Computed values

Formula, System, Functional, Remark, Result
aqueous OH⁻ attack on the Si-H bond of the H-rich nitride or polysilazane model cluster SiH(NH2)2-H, "3 additional explicit H₂O, etchant at 1 mol L⁻¹, alternative pathway (associative) rather than the lowest found", ωB97M-V/C-PCM//B3LYP-D4, this method missed its lab check, "effective activation Gibbs energy at 25 °C (maximum rise above the lowest preceding minimum, reactants included) 67.2 kJ mol⁻¹"
the reaction Rh(hfac)(CO)2* → Rh(CO)2* + hfac* on Rh(211) precovered with 5.6 O per nm², "1.78 nm² cell, hfac: hexafluoroacetylacetonate", harmonic transition-state theory on RPBE//rev-vdW-DF2, "may be too fast, as any rise to the separated fragments isn't counted; DFT didn't follow the whole path", "log10 of the reactive uptake coefficient at 300 °C, excluding site blocking by the layer -18.2"
elementary step HCl* → Cl* + H* on the Al-terminated Al3Ti(110) surface bearing 11.4 pre-adsorbed Cl per nm², simulation cell of 1.4 nm² in the surface plane, RPBE//rev-vdW-DF2, "the layer has a lower arrangement that the search missed; the surface itself rearranges; counts from the reactant's rearranged layer; the top may be too high, as its layer is in a higher form than the reactant's; may include a further rebuilding of the surface", transition-state energy relative to the gas-phase reactant 1.07 eV; ΔE_TS relative to the clean surface (gas-phase reference for both) 0.79 eV
a-InZnO (In:Zn = 1:5), "O atom (bonded to 4 Zn at 1.92 to 1.99 Å), pristine structure from quench run 4", HSE06 on r2SCAN geometries, such values missed their lab check; a learned potential made the glass, C_Q (e²qQ/h) of ¹⁷O 2.52 MHz